When N substituting for O in beta-gallium sesquioxide (charge -1, on the O site with 4 Ga at 1.87 to 2.07 Å, atom: Ga with 1 N at 1.85 Å and 3 O at 1.87 Å, 1.8 Å from the defect) is calculated with r2SCAN, the ground-state Bader charge of Ga is 1.82 e and the defect-induced change in the Bader charge on gallium is -0.09 e.

We ran r²SCAN on r²SCAN+rVV10 geometries on a surface Ga atom (bonded to 5 O; 4.4 Å below the adsorbate-free surface's top heavy atom) beside intact adsorbed Si2Cl6 on non-crystalline InGaZnO₄ carrying 6.9 OH per nm² of surface (θ = 0.86 nm⁻²) (remark: one small patch, and a learned potential made the glass; the surface is metastable, as it has a lower form; at best metastable, as a reacted form is lower; a bond of the surface opens) and found that its ground-state Bader charge of Ga is 1.92 e and its final-state Bader charge of Ga, including the core-hole charge is 2.31 e.

When O substituting for N in alpha-gallium mononitride (charge +1, atom: Ga with 3 N at 1.92 Å and 1 O at 2.03 Å, 2.0 Å from the defect) is calculated with r2SCAN, the ground-state Bader charge of Ga is 1.65 e and the defect-induced change in the Bader charge on gallium is 0.04 e.